A Mo-for-Ga substitution (Mo_Ga) in rock salt gallium nitride (#225) (1 out of 27) was studied in PBEsol+SOC (remark: doubtful: the moment doesn't fit the electron count, so bands are partly filled on this k-mesh), where its net spin moment of the cell equals 2.554 μB, its largest spin moment on one atom equals 1.941 μB and its largest orbital moment on one atom, in size equals 0.155 μB. Within TASK, a neutral Cd vacancy in CdAl2SnO6 (R3) (40-atom cell) is found to have a net spin moment of the cell of 2 μB and a largest spin moment on one atom of 0.336 μB. Within vdW-DF-C09, Se substituting for Ga in InGaZnO4 (R3m) (1 in 4) is found to have a net spin moment of the cell of 1 μB and a largest spin moment on one atom of 0.497 μB. A C-for-N substitution (C_N) in rhombohedral Y3NO3 (#166) (1 out of 4) was studied in PBEsol, where its net spin moment of the cell equals 1 μB and its largest spin moment on one atom equals 0.461 μB. Within r²SCAN, a Co-for-Ru substitution (Co_Ru) in orthorhombic Y3RuO7 (#20) (1 out of 4) (remark: not the ground state) is found to have a net spin moment of the cell of 11 μB and a largest spin moment on one atom of 1.784 μB. Within r²SCAN, a Fe-for-Zn substitution (Fe_Zn) (site 1 of 3) in orthorhombic CdZn5Se6 (#21) (1 out of 10) is found to have a net spin moment of the cell of 4 μB and a largest spin moment on one atom of 3.441 μB. Within HSE06, a Sb-for-P substitution (Sb_P) (next to 3 Cu and 6 Mn) in hexagonal La2Cu9Mn3P7 (#174) (1 out of 14) (remark: not the ground state) is found to have a net spin moment of the cell of 29.02 μB and a largest spin moment on one atom of 4.336 μB. An Al-for-Co substitution (Al_Co) in CsCl-type ScCo (1 out of 16) was studied in PBEsol+SOC (remark: doubtful: the moment doesn't fit the electron count, so bands are partly filled on this k-mesh), where its net spin moment of the cell equals 2.543 μB, its largest spin moment on one atom equals 0.561 μB and its largest orbital moment on one atom, in size equals 0.030 μB. Within MVS, a Cd-for-Ga substitution (Cd_Ga) (site 2 of 4) in hexagonal ordered GaSe0.75S0.25 (#187) (with 3.12% cadmium) (remark: doubtful) is found to have a net spin moment of the cell of 0.125 μB and a largest spin moment on one atom of 0.018 μB. A neutral Se antisite on the Ga site (Se_Ga) (site 6 of 7) in trigonal ordered Ga0.875Al0.125Se (#156) (supercell size: 48 atoms) was studied in r²SCAN+D4, where its net spin moment of the cell equals 1 μB and its largest spin moment on one atom equals 0.317 μB. Within r²SCAN+rVV10, a Cd-for-Al substitution (Cd_Al) in monoclinic AlTiNbO6 (#9) (1 out of 4) is found to have a net spin moment of the cell of 1 μB and a largest spin moment on one atom of 0.686 μB. Within r²SCAN+D3(BJ), a Sb-for-Se substitution (Sb_Se) (site 1 of 4) in hexagonal ordered In0.75Ga0.25Se (#187) (1 out of 24) (remark: doubtful) is found to have a net spin moment of the cell of 0.125 μB and a largest spin moment on one atom of 0.034 μB.